Computed values

Compound  Space group  Theory  Result
Ba1 Ce1 Cu1 Se2 Te1  #63  r2SCAN+rVV10  number of 5p electrons per barium atom in filled states 6.0; barium 5p band centre (filled states only, valence band top at zero) -13.86 eV; number of 5d electrons per cerium atom in filled states 1.9; number of 4f electrons per cerium atom in filled states 1.3; cerium 4f band centre (filled states only, valence band top at zero) -0.20 eV; number of 3d electrons per copper atom in filled states 9.8
Bi6 Si1 Te10  #166  r2SCAN+rVV10  bulk modulus 31 GPa
intermetallic V₂PdGa  #123  r2SCAN  mean Bader atomic volume of vanadium 11.7 Å^3; mean Bader atomic volume of palladium 18.8 Å^3; mean Bader atomic volume of gallium 14.8 Å^3
B12 H12 Tl2  #202  r2SCAN  splitting of the top two valence bands 0.54 eV
intermetallic Sr₃Mg₂Sn₉  #71  r2SCAN  average Bader charge of Sr 1.37 e; average Bader charge of Mg 1.44 e; average Bader charge of Sn -0.78 e
intermetallic Sr₂Ag₄Sn₃Bi  #115  r2SCAN  number of 4d electrons per silver atom in filled states 9.8; EF-referenced center of mass of the occupied Ag 4d partial DOS -5.06 eV; number of 5s electrons per tin atom in filled states 1.7; EF-referenced center of mass of the occupied Sn 5s partial DOS -7.29 eV; number of 5p electrons per tin atom in filled states 3.4; EF-referenced center of mass of the occupied Sn 5p partial DOS -2.28 eV
RbLiSeO₃·2H₂O  #1  r2SCAN  mean Bader atomic volume of rubidium 27.9 Å^3; mean Bader atomic volume of lithium 3.0 Å^3; mean Bader atomic volume of hydrogen 1.8 Å^3; mean Bader atomic volume of selenium 18.2 Å^3; mean Bader atomic volume of oxygen 18.6 Å^3
barium lutetium cobalt oxide BaLuCo₄O₇  #33  r2SCAN+U  Lu quadrupolar coupling constant CQ (absolute value) 645 MHz; Lu NQR frequency ν_NQR (highest line) 124 MHz